Computed values

Q: What does WC give for Mg2Sn3O8 (C2/m, No. 12) (remark: doubtful)?
A: The reciprocal of the direction-averaged inverse hole effective mass is 2.207 m0.

Q: What does r2SCAN+rVV10 give for the (10-10) surface of FePt2 (P-62m) (6.4 Å film)?
A: The magnetization M is 1.4 Bohr magnetons per atom.

Q: What does r2SCAN+D3(BJ)+SOC give for the (100) surface of PtCu3 (I4/mmm) (9.3 Å film)?
A: The electron work function is 4.9 eV.

Task: estimate the HSE06 hybrid DFT result for the YScAl2N4 (11-20) surface (R3m, No. 160) (thickness t = 4.7 Å).
Answer: average nearest-neighbor distance 1.949 angstrom, geometric slab thickness excluding atomic radii 3.828 angstrom and shortest interatomic distance 1.853 angstrom

Q: What does DFT (PBEsol) give for Cu5SnAs (P4/mmm, No. 123)?
A: The electronic DOS in a window of about ±0.4 eV centered on the Fermi energy is 0.271 states/eV per atom.

Q: What does rVV10 give for Bi_Se (next to 2 Ti and 1 Zr) in ZrTiSe4 (P2/m, No. 10) (12.5% Bi doping)?
A: The electronic DOS in a window of about ±0.4 eV centered on the Fermi energy is 0.475 states/eV per atom.

Q: What does DFT-LDA give for a neutral Ag vacancy (next to 12 Ag) in Ag7Cu (Cmmm) (32-atom cell, Ag-rich) (remark: doubtful: it includes the strain energy of another functional's geometry)?
A: The E_f is 1.3 eV.

Q: What does PET-OMat-S (machine-learned potential) give for Ni_B in magnesium boron nitride (P4/mmm, No. 123) (1 out of 4)?
A: The substitution energy is 3.3 eV.

Q: What does r2SCAN+SOC give for neutral Pd_i in Ca2Pd4AlGe3 (P-4m2, No. 115) (relative to the pure elements, supercell of 30 atoms) (remark: doubtful: it includes the strain energy of another functional's geometry)?
A: The E_f is 0.8 eV.

Task: estimate the SOGGA result for the Ba3Pd3Cu (001) surface (C2/m, No. 12) (thickness t = 14.9 Å).
Answer: electron work function 2.5 eV

Task: estimate the r2SCAN meta-GGA result for Y3ZnAl2 (P4/mmm, No. 123).
Answer: cell parameter a 3.562 angstrom and unit-cell parameter c 10.93 angstrom

Q: What does DFT (PBEsol) give for Ca_Mg in MgHf2Zr (P4mm, No. 99) (1 out of 9)?
A: The electronic DOS in a window of about ±0.4 eV centered on the Fermi energy is 0.914 states/eV per atom.

Q: What does r2SCAN+D3(BJ) give for a 2D sheet of AsSeCl (P3m1, No. 156) (1L nanosheet)?
A: The reciprocal of the direction-averaged inverse hole effective mass is 0.765 m0.

Task: estimate the HSE06 hybrid DFT result for Ni_Cu in chalcopyrite-type CuPN2 (1 out of 16).
Answer: theoretical largest energy gap near the Fermi level 2.829 eV, theoretical E_gap (HOMO-LUMO) 2.829 eV, net spin magnetic moment per cell 1 μB and largest local magnetic moment (spin contribution) 0.930 μB

Task: estimate the HSE06 hybrid DFT result for the BaAg2GeS4 (010) surface (I222, No. 23) (thickness t = 10.3 Å).
Answer: valence band maximum below the vacuum level 5.9 eV

Q: What does OFR2 give for Br_Te in CuCo2Te4 (I41/amd, No. 141) (1 out of 16) (remark: doubtful: it includes the strain energy of another functional's geometry)?
A: The substitution energy is 0.1 eV.

Task: estimate the r2SCAN meta-GGA result for the (100) surface of VNiSi (Pnma) (5.9 Å film).
Answer: electronic DOS in a window of about ±0.2 eV centered on the Fermi energy 0.679 states/eV per atom

Q: What does DFT (PBEsol) give for neutral Mg_Pd in MgPtPdAg (Pmmm, No. 47) (32-atom host supercell)?
A: The electronic DOS in a window of about ±0.4 eV centered on the Fermi energy is 0.349 states/eV per atom.

Q: What does DFT (PBEsol) give for neutral Sn_Te in Y10Sn3Te3 (P-62m, No. 189) (relative to the pure elements, supercell of 32 atoms)?
A: The E_f is 0.7 eV.

Q: What does r2SCAN meta-GGA give for the B1 cerium antimonide (001) surface (thickness t = 6.3 Å)?
A: The surface formation energy is 0.7 J m⁻².

Q: What does DFT (PBEsol) give for the Ca5Mg4Y (101) surface (P4/mmm, No. 123) (thickness t = 3.8 Å)?
A: The electronic DOS in a window of about ±0.2 eV centered on the Fermi energy is 1.116 states/eV per atom.

Task: estimate the HSEsol result for the Ti3Ru3Ni2Al2 (010) surface (Amm2, No. 38) (thickness t = 8.3 Å) (remark: doubtful: it includes the strain energy of another functional's geometry).
Answer: surface formation energy 2.6 J m⁻²

Q: What does r2SCAN meta-GGA give for neutral v_Al in Au4Al (I4/m, No. 87) (Au-rich case, periodic cell with 25 atoms) (remark: doubtful: it includes the strain energy of another functional's geometry)?
A: The E_f is 0.1 eV.

Task: estimate the r2SCAN+rVV10 result for the lanthanum vanadate (100) surface (P4/nbm, No. 125) (thickness t = 11.5 Å).
Answer: surface formation energy 0.7 J m⁻²

Q: What does DFT (PBEsol) give for TiNb4WC4 (P-1, No. 2)?
A: The electronic DOS in a window of about ±0.4 eV centered on the Fermi energy is 0.416 states/eV per atom.

Q: What does DFT-LDA give for Hf2Ta3Sb4 (Cm, No. 8)?
A: The electronic DOS in a window of about ±0.4 eV centered on the Fermi energy is 0.605 states/eV per atom.

Task: estimate the r2SCAN meta-GGA result for BaSrMg12Zn8 (P-6m2, No. 187).
Answer: enthalpy of formation -0.1 eV atom⁻¹

Task: estimate the optB88-vdW result for a 2D sheet of PdBr3 (C2/m, No. 12) (2-layer-thick film).
Answer: electron work function 6.1 eV

Q: What does DFT-LDA give for Heusler HfPd2Sn (Fm-3m, No. 225)?
A: The electronic DOS in a window of about ±0.2 eV centered on the Fermi energy is 0.411 states/eV per atom and the average Fermi velocity is 5.290 10⁵ m/s.

Q: What does vdW-DF3-opt2 give for neutral v_Rh in Sr2Rh2GeSi (P4mm, No. 99) (relative to the pure elements, supercell of 24 atoms)?
A: The E_f is 2.4 eV.

Q: What does r2SCAN meta-GGA give for ZnInAlO4 (Cmcm)?
A: The theoretical largest energy gap near the Fermi level is 2.227 eV and the theoretical E_gap (HOMO-LUMO) is 2.227 eV.

Task: estimate the HSE06 hybrid DFT result for neutral Va_V in V2ZnN (P63/mmc, No. 194) (32-atom host supercell).
Answer: electronic DOS in a window of about ±0.4 eV centered on the Fermi energy 0.439 states/eV per atom